Q: What does SCAN+rVV10 give for MnPt₅ (Cmmm) (under biaxial strain of +1% in the (010) plane)?
A: The electronic density of states near the Fermi level (within about 0.2 eV) is 0.773 states/eV per atom, the spin polarization around the Fermi energy is 19.86 % and the largest local magnetic moment (spin contribution) is 4.106 Bohr magnetons.

Task: estimate the hybrid DFT (HSE06) result for SnGe₃Si₆ (Imm2).
Answer: cell volume per atom 22.1 Å³ per atom

Task: estimate the HISS+SOC result for Hf₂ZrGa₃Al₆ (Fmmm) (at 2 gigapascals).
Answer: electronic density of states near the Fermi level (within about 0.4 eV) 0.228 states/eV per atom

Task: estimate the PBEsol+DMFT result for TiRuTe (F-43m).
Answer: calculated bandgap energy 0.80 eV

Q: What does DFT-PBEsol give for YTaAl (P4/nmm) (remark: without LO-TO splitting)?
A: The highest phonon wavenumber at q = 0 (without LO–TO splitting) is 300 cm-1.

Q: What does DFT (r2SCAN) give for CaCoSn (P4/nmm)?
A: The density ρ is 5.203 g/cc, the mean distance to the closest neighbouring atom is 2.779 angstrom, the lattice constant a is 4.538 angstrom, the lattice parameter c is 6.748 angstrom and the average Co-site bond length (4 nearest neighbors) is 2.627 angstrom.

Task: estimate the DFT (r2SCAN) result for ilmenite sodium niobium oxide.
Answer: highest Gamma-point phonon wavenumber of the calculated cell 794.8 cm-1

Task: estimate the DFT (r2SCAN) result for Cu₃Zn (P4/mmm).
Answer: lattice constant a 2.611 angstrom, lattice parameter c 7.010 angstrom, density ρ 8.899 g/cc and mean distance to the closest neighbouring atom 2.532 angstrom

Q: What does rev-vdW-DF2 give for Ge₄Sn (C2/m)?
A: The electronic density of states near the Fermi level (within about 0.4 eV) is 0.067 states/eV per atom.

Task: estimate the HISS result for TiAuAg₂ (I4/mmm) (cell parameters taken from ScAuAg₂).
Answer: net spin moment 0.46 μB per atom

Task: estimate the DFT-PBEsol result for BaOsRuO₆ (P312) (remark: doubtful).
Answer: electronic density of states near the Fermi level (within about 0.2 eV) 0.387 states/eV per atom, Hill shear modulus 33.16 GPa, modulus of elasticity (Hill average) 89.34 GPa, single-crystal elastic constant C11 198.8 GPa, single-crystal elastic constant C12 127.5 GPa and single-crystal elastic constant C13 61.46 GPa

Task: estimate the DD-RSH-CAM result for Al4CO4 (Cmc21) (+1.5% uniaxial strain along [001]).
Answer: calculated minimum direct band gap 6.726 eV

Task: estimate the GFN1-xTB (tight binding) result for SnGe₅Si₂ (Cmm2) (under biaxial strain of +3% in the (001) plane).
Answer: min. optical phonon freq. at Γ (imag. as negative) 56.77 cm-1

Q: What does AM05 give for CrSn₄ (Im-3m)?
A: The min. optical phonon freq. at Γ (imag. as negative) is -28.09 cm-1.

Q: What does DFT (LDA) give for Ba₂ScVO₆ (Fm-3m) (remark: doubtful)?
A: The mh* (harmonic average over directions) is 1.313 m0.

Task: estimate the DFT (r2SCAN) result for CdInPS (R3m) (ε_[0001] = -1.2%, uniaxial).
Answer: cell volume per atom 25.5 Å³ per atom

Task: estimate the rev-vdW-DF2 result for WPt₂Cu (P4/mmm).
Answer: bulk elastic modulus 240 GPa

Q: What does PET-MAD-S 1.6 (machine-learned potential) give for Hf4RhAg (P4/mmm) (remark: without LO-TO splitting)?
A: The highest phonon wavenumber at q = 0 (without LO–TO splitting) is 160 cm-1.

Task: estimate the mBEEF result for Pb₂CuAuO₄ (P4/mmm).
Answer: cell volume per atom 15.7 Å³ per atom

Task: estimate the DFT (r2SCAN) result for CaY₃Pt₄Zn₂ (C2).
Answer: min. optical phonon freq. at Γ (imag. as negative) 74.49 cm-1

Q: What does hybrid DFT (HSE06) give for Ni₂In₂SnSb (P-4m2)?
A: The cell volume per atom is 19.8 Å³ per atom.

Task: estimate the DFT (LDA) result for Cs₂SnCl₄I₂ (I4/mmm).
Answer: E_f -1.74 eV atom⁻¹

Q: What does DFT (r2SCAN) give for Pb3HgSe2Te2 (P3m1)?
A: The cell volume per atom is 40.1 Å³ per atom.

Q: What does DFT (r2SCAN) give for Ba₂CN₂I₂ (C2/m)?
A: The lattice constant a is 10.83 angstrom, the lattice parameter b is 4.821 angstrom, the lattice parameter c is 8.101 angstrom, the density ρ is 4.482 g/cc, the mean distance to the closest neighbouring atom is 2.326 angstrom and the β angle of the conventional unit cell is 95.25 deg.